Calculations on monoclinic ordered Rb<sub>0.5</sub>Na<sub>0.5</sub>TlBr<sub>2</sub> [P2/m] with HSE06 yield a calculated E<sub>g</sub> of 3.71 eV.
Calculations on tetragonal LaGaBi<sub>2</sub> [P4/mmm] with HSE06 yield a calculated E<sub>g</sub> of 0.00 eV.